Simulation summary

Calculations on gaseous LaCl2(OSiMe3) (name: dichloro(trimethylsiloxo)lanthanum) with PBE0-D3(BJ)//ωB97X-D3(BJ) (remark: not checked against measurements) yield a vertical ionization energy of 9.58 eV, an adiabatic ionization energy of 8.81 eV, a vertical electron affinity of 1.08 eV, an adiabatic electron affinity of 1.16 eV and an anion vertical detachment energy of 1.36 eV.

With harmonic transition-state theory on r²SCAN+rVV10//rev-vdW-DF2, we obtain for the CH₃CHCH₃* → CH₃CHCH₂* + H* step on a θ-CuAl₂(101) slab with mixed Al/Cu termination (remark: the same calculation in rev-vdW-DF2 missed its lab check on barriers) a log10 of the forward rate constant in s⁻¹ (200 °C) of -1.6, a log10 of the forward rate constant in s⁻¹ (300 °C) of 1.0, a log10 of the forward rate constant in s⁻¹ (400 °C) of 2.8 and a log10 of the backward rate constant in s⁻¹ (300 °C, per site at unit coverages) of 6.3.

With RPBE//rev-vdW-DF2, we obtain for H₂O adsorbed on the ZrAl₃(110) surface, D0₂₃ structure, Al-terminated (remark: the same calculation in rev-vdW-DF2 missed its lab check) an adsorption energy (negative if bound) of -0.30 eV.

Calculations on the recoil ejection of F from the surface of clean Mo(100) surface after addition of 10.1 F/nm² (momentum imparted along the outward normal to the topmost atom, F, held to the surface by 2 F-Mo bonds, 0.79 nm² surface cell at 0 K) with r²SCAN molecular dynamics (remark: this method missed its lab check on differences between elements' cohesive energies; the fragment may still share charge with the slab where its flight was stopped; from the kinematics of one elastic head-on hit from behind, so not a sputtering threshold) yield a minimum He ion energy to give the threshold recoil of 9.91 eV, a minimum Ne ion energy to give the threshold recoil of 5.70 eV, a minimum Ar ion energy to give the threshold recoil of 6.52 eV, a minimum Kr ion energy to give the threshold recoil of 9.46 eV, a minimum Xe ion energy to give the threshold recoil of 12.9 eV and a minimum electron energy to give the threshold recoil of 47.2 keV.

With RPBE//rev-vdW-DF2, we obtain for the elementary step H₂O₂* → OOH* + H* on EtCp-covered Rh(111) (1.9 EtCp nm⁻²) (in-plane cell area 1.57 nm²) (remark: a reactant or product has no intact minimum) an activation barrier from the adsorbed reactant of 0.72 eV.

With DD-PBE0 on HSE06 geometries, we obtain for Ruᵢ in sapphire (Al₂O₃) (charge +1, spin 1/2, about Ci symmetry, nucleus: Ru with 6 O at 2.08 to 2.23 Å and 2 Al at 2.23 to 2.24 Å, part of the defect and with the most spin) (remark: not checked against measurements; the sign means little, as η is near 1) a quadrupole coupling eQVzz/h of ¹⁰¹Ru of -120 MHz.

Calculations on the vapor-phase ligand metathesis of RuF₅ with Al(C₂H₅)₃ giving Ru(C₂H₅)F₄ and Al(C₂H₅)₂F with PBE0-D3(BJ)//ωB97X-D3(BJ) (remark: not checked against measurements) yield a reaction enthalpy at 298 K of -321.5 kJ/mol.

Calculations on the Ruddlesden–Popper (RP) compound Ca₅Hf₄O₁₃ (orthorhombic Cmc2_1, stress-free, axes of the undistorted Ruddlesden-Popper cell, a ≤ b) with GGA-PBEsol yield a lattice constant a of 3.990 Å, a lattice constant b of 3.990 Å, a lattice constant c of 35.582 Å and a volume per formula unit of 283.12 Å³.

With HSE06 on r²SCAN+rVV10 geometries, we obtain for a free-standing (001) film of 6 cation layers cut from polar orthorhombic (Pca21) Hf0.5Zr0.5O2 (polar axis c, Hf and Zr in alternate planes, bare, faces named by its polarization as cut) (remark: not checked against measurements; the film left that phase as it relaxed, and what it became depends on the search) a vacuum level at the polarization's positive face minus that at its negative face of 0.00 eV.

Calculations on the gas-phase dissociation Pd(OH)(Me-amd) → Pd(Me-amd) + OH (Me-amd: N,N'-dimethylacetamidinato) with PBE0-D3(BJ)//ωB97X-D3(BJ) (remark: not checked against measurements) yield a bond dissociation energy at 0 K of 2.91 eV.

With PBEsol ΔSCF on r²SCAN+rVV10 geometries, we obtain for a surface Ru atom (bonded to 3 H and 9 Ru, and to C of the adsorbate; 0.2 Å above the adsorbate-free surface's top heavy atom) beside intact adsorbed CH3 on Ru(0001)-(1×1)-H with H in all fcc hollows (adsorbate coverage of 0.99 per nm²) (remark: at best metastable, as a reacted form is lower) a core-level Ru 3d5/2 binding energy (from the Fermi level, calibrated to one measured line) of 279.87 eV and a core-level Ru 3d5/2 binding-energy shift (relative to the substrate's own line) of -0.12 eV.

Calculations on Fe on Ga's site next to interstitial Be in wurtzite GaN (space group P63mc) (charge +2, Cs symmetry, local vibrational mode: the 4th highest of 5, in a phonon gap) with r²SCAN yield a share of the mode's kinetic energy (on a nearby Fe) of 0.03.

Calculations on SiCl4 adsorbed on Ni-terminated δ-Ni2Si(100) (axes b < a < c) precovered with 15.3 Si per nm² (1.05 nm² cell) with RPBE//rev-vdW-DF2 (remark: the same calculation in rev-vdW-DF2 missed its lab check on clean surfaces; it binds differently on the clean surface) yield a change in adsorption energy from the clean surface (positive if weaker) of 0.19 eV.

With RPBE on r²SCAN geometries, we obtain for substitutional Sb on the Ni site in amorphous Ni₅₀Zr₅₀ (averaged over sites) (remark: the same calculation in r2SCAN missed its lab check; a learned potential made the glass; only 1 site gave a value; sites were chosen for an easy hop of the host's atom) an activation energy of the vacancy hop relative to Ni's own (barrier difference less binding) of 0.03 eV.

Calculations on the reaction ScI3* + SiH3* → ScI2* + SiH3I* on Sc/Si-terminated ScSi(010) (axes c < a < b) with optB88-vdW//rev-vdW-DF2 (remark: the same calculation in rev-vdW-DF2 missed its lab check; the barrier may be too low, as DFT didn't follow the whole path; the path's real top is probably higher; only an estimate, as no saddle converged; the top lies below the separated reactants or products) yield an activation barrier from the separately adsorbed reactants of 1.13 eV.

Calculations on an O atom (of a hydroxyl; neighbours In at 2.22 Å (which has 6 O), In at 2.24 Å (7 O), In at 2.35 Å (6 O); H at 0.984 Å; 0.98 Å from the defect) at interstitial H (charge +1; as a hydroxyl; nearest metals Ga at 2.4 Å, In at 2.6 Å, In at 2.7 Å, In at 2.9 Å and Ga at 3.1 Å) in amorphous InGaO_x (In/Ga = 1/2) with r²SCAN ΔSCF (remark: a learned potential made the glass; without the cell's charged background, about 0.2 eV higher per unit of positive charge) yield a core-level O 1s binding-energy shift (relative to its element's mean in the defect-free film) of 0.94 eV.

Calculations on the elementary step Ta(CH₃)₃Cl₂* → Ta(CH₃)₂Cl₂* + CH₃* over the Si termination of TaSi₂(10-12) in the presence of preadsorbed iodine (6.5 atoms/nm²) (in-plane cell area 1.53 nm²) with rev-vdW-DF2 (remark: this method missed its lab check on clean surfaces' barriers; the surface itself rearranges; an adsorbed state may be short-lived; the layer rearranges into a higher form than its reference, and a lower one may exist; the search may have missed a lower arrangement of the layer; only an estimate, as no saddle converged) yield an activation barrier from the adsorbed reactant of 1.80 eV.

Calculations on the V_O–S_O pair in low quartz (SiO₂) (charge -1, spin 1/2, about C1 symmetry, nucleus: O with 2 Si at 1.60 to 1.69 Å, 1.69 Å from the atom with the most spin) with HSE (remark: a lower, rearranged state exists) yield an isotropic ¹⁷O hyperfine coupling a of -72.9 MHz, an axial ¹⁷O hyperfine coupling b (A∥ = a + 2b) of -14.0 MHz, a quadrupole coupling eQVzz/h of ¹⁷O of -4.04 MHz, a field-gradient asymmetry η of 0.55, a net spin on the atom (in its Voronoi cell) of 0.088 electrons and a net s spin on the atom (in its PAW sphere) of 0.008 electrons.

With HSE06 on r²SCAN geometries, we obtain for c-BN:Ge (F-43m) with Ge_N on 1.56% of N sites, 1.3×10²¹ cm⁻³ (ordered neutral dopants, r2SCAN lattice parameters of the pristine host, site symmetry 3m, spin-orbit coupling neglected) (remark: not checked against measurements; another form is close in energy, and other methods may prefer it) a theoretical mean energy of the lowest minority-spin impurity band in the gap (above the valence band edge) of 1.91 eV, a theoretical bottom of the lowest minority-spin impurity band in the gap (above the valence band edge) of 1.67 eV, a theoretical top of the lowest minority-spin impurity band in the gap (above the valence band edge) of 2.15 eV, a filling of the lowest minority-spin impurity band in the gap of 100 %, a share on Ge of the lowest minority-spin impurity band in the gap of 35 % and a share on Ge's neighbors of the lowest minority-spin impurity band in the gap of 29 %.

With HSE06//r²SCAN+rVV10, we obtain for the reaction HBr(g) → HBr(surface, split or whole) on 7.8 HBr nm⁻² on initially bare Si(111) with the (2×2) adatom–rest-atom reconstruction (surface area of 1.53 nm² per cell) (remark: r2SCAN+rVV10 missed its lab check on metals; a rebuilt layer, which a real surface needn't reach) a mean reaction energy (from zero up to this coverage) of -1.62 eV and a mean reaction energy (from 5.9 per nm² up to this coverage) of -0.15 eV.

With ωB97M-V/SMD//B3LYP-D4, we obtain for the aqueous cleavage of the Si-N bond of Si(OPO(OH)2)(OH)2-NHSiH3 (a cluster model of nitride in phosphoric acid) by H3PO4 with H3O⁺ (associative route in 1 M pre-associated etchant with 3 extra explicit solvent waters, an alternative to the lowest-lying route located) (remark: this method missed its lab check; ωB97M-V's Si-N barriers are far below those from measured etch rates) a Gibbs energy barrier at 25 °C (largest rise from the reactants or any minimum reached first) of 31.3 kJ/mol.

Calculations on the reaction Si-O + H2S → Si-SH + H-O of one molecule with one Si-O bond in amorphous organosilicate dielectric (SiCOH) averaging 0.33 methyl groups per silicon atom (simulated as Si₃₀C₁₀O₅₅H₃₀) (for one 1.63 Å Si–O bond chosen for its low-energy transition state, attacked Si coordinated by 4 O, leaving O by 2 Si, Si–O–Si angle 126°) with rev-vdW-DF2 on r²SCAN+rVV10 geometries (remark: not checked against measurements; the glass is a bond-switching model) yield an energy of the molecule beside the bond before it reacts (relative to the free gas and the empty glass) of -0.46 eV.

With r²SCAN, we obtain for Sb on C's site in ZrC (space group Fm-3m) (remark: not checked against measurements) a solution energy (against bulk Sb and diamond) of 5.17 eV.

Calculations on a Si atom (bonded to 3 H and Si) of intact adsorbed Si2H6 on hydroxylated wz-ZnO(0001) (5.6 μ-OH nm⁻²) (adsorbate coverage of 0.92 per nm²) with PBEsol ΔSCF on r²SCAN+rVV10 geometries (remark: not checked against measurements; the slab has an unscreened polarization field; at best metastable, as a reacted form is lower; a bond of the surface opens) yield a core-level Si 2p3/2 binding-energy shift (relative to Si bonded to 3 H and Si in gaseous Si2H6) of -3.37 eV.